{"formula": "amorphous SiO2 with 4.1 OH per nm², carrying the product of O-H* + Ru(C6H6)(chd) → O-Ru(C6H6)(chd·H)*", "case": "H2 adsorbed, 1.45 nm² cell", "xc": "r²SCAN+rVV10", "remark": "not checked against measurements; one patch of a glass that a learned potential made; the precursor's own reaction is doubtful; the reference surface relaxed to a lower form; the slab has a lower form", "adsorption energy for molecular (undissociated) adsorption, negative if favorable [eV]": -0.09}
{"formula": "bare Ru(0001)", "case": "bis(ethylcyclopentadienyl)ruthenium adsorbed on a full inhibitor layer of trimethylamine (bound by NMe3 → C3H8N* + ½ H2; 3.2 per nm²), 1.57 nm² cell", "xc": "optB88-vdW//r²SCAN+rVV10", "remark": "not checked against measurements", "adsorption energy for molecular (undissociated) adsorption, negative if favorable [eV]": -0.95}
{"formula": "a-HfO2 with a surface OH coverage of 6.7 per nm²", "case": "tricarbonyl(trimethylenemethane)ruthenium adsorbed on a full inhibitor layer of aniline (bound by aniline + OH* → C6H6N* + H2O; 4.2 per nm²), less one molecule per cell,, 1.19 nm² cell", "xc": "HSE06-D3(BJ)//r²SCAN+rVV10", "remark": "not checked against measurements; one patch of a glass that a learned potential made", "adsorption energy for molecular (undissociated) adsorption, negative if favorable [eV]": -0.54}
{"formula": "bare (100) face of TiN", "case": "MoCl5 adsorbed on a full inhibitor layer of 1,3-dimethylimidazol-2-ylidene (bound by IMe → C5H7N2* + ½ H2; 3.4 per nm²), less one molecule per cell,, 1.78 nm² cell", "xc": "optB88-vdW//r²SCAN+rVV10", "remark": "not checked against measurements; its electronic state is in doubt", "adsorption energy for molecular (undissociated) adsorption, negative if favorable [eV]": -5.33}
{"formula": "pristine W(110)", "case": "tricarbonyl(trimethylenemethane)ruthenium adsorbed on a full inhibitor layer of butanethiol (bound by BuSH → C4H9* + S* + ½ H2; 2.7 per nm²), 1.48 nm² cell", "xc": "optB88-vdW//r²SCAN+rVV10", "remark": "not checked against measurements", "adsorption energy for molecular (undissociated) adsorption, negative if favorable [eV]": -0.73}
{"formula": "a-Al2O3 with a surface OH coverage of 7.2 per nm²", "case": "bis(ethylcyclopentadienyl)ruthenium adsorbed on a full inhibitor layer of (dimethylamino)trimethylsilane (bound by SiMe3(NMe2) + H* → SiC3H9* + C2H7N; 2.7 per nm²), 1.11 nm² cell", "xc": "r²SCAN+rVV10", "remark": "not checked against measurements; one patch of a glass that a learned potential made; the slab has a lower form", "adsorption energy for molecular (undissociated) adsorption, negative if favorable [eV]": -0.76}
{"formula": "non-crystalline Si3N4 with 4.3 surface NH2 and 4.3 surface NH per square nanometer", "case": "HfCl4 adsorbed on a full inhibitor layer of benzenethiol (bound by PhSH + NH2* → C6H5S* + NH3; 3.4 per nm²), less one molecule per cell,, 1.16 nm² cell", "xc": "HSE06-D3(BJ)//r²SCAN+rVV10", "remark": "not checked against measurements; one patch of a glass that a learned potential made; the slab has a lower form", "adsorption energy for molecular (undissociated) adsorption, negative if favorable [eV]": -1.55}
{"formula": "pristine Cu(111)", "case": "trichloro(cyclopentadienyl)hafnium adsorbed on a full inhibitor layer of acetylacetone (enol) (bound by Hacac → C5H7O2* + ½ H2; 2.7 per nm²), 1.48 nm² cell", "xc": "rev-vdW-DF2//r²SCAN+rVV10", "remark": "not checked against measurements; it binds more strongly between the inhibitors; the inhibitors move aside, over an unknown barrier", "adsorption energy for molecular (undissociated) adsorption, negative if favorable [eV]": -0.56}